Computed values

Fe2Mo3NaO12 (space group P-1) | r²SCAN+U | magnetic moment 0.00 μB/atom
Heusler Fe2MnSi | r2SCAN | magnetic moment 0.00 μB/atom; vs lab value: saturation moment per atom = 0.44 μB (L2_1)